formula, space group, method, cell volume per atom [Å³ per atom]
Co₃Al₂Si, No. 164, r2SCAN meta-GGA, 11